Compound; Space group; Case; Theory; Result
InSbSeTe2; C2/m; in the BiSbSeTe2 lattice; r2SCAN+D3(BJ); "mean nearest-neighbour distance 2.844 Å; mean bond length between the In site and its 6 nearest neighbours 2.912 Å"
F6HfRbTl; P312; in the CsTlHfF6 lattice; DFT (r2SCAN); "mean nearest-neighbour distance 2.210 Å; mean bond length between the Rb site and its 6 nearest neighbours 3.008 Å"
AlCTa2 MAX phase; -; +2.4% biaxial strain in (10-10), no Poisson relaxation; DFT (r2SCAN); "mean nearest-neighbour distance 2.370 Å; minimum first-shell distance around Ta 2.188 Å; maximum distance from Ta to its first-shell neighbors 2.204 Å"
Ba2PbSiZn2; P-6m2; +2.25% shear deformation between [1-100] and [11-20]; DFT (r2SCAN); "mean nearest-neighbour distance 2.917 Å; minimum first-shell distance around Si 2.596 Å; maximum distance from Si to its first-shell neighbors 2.688 Å"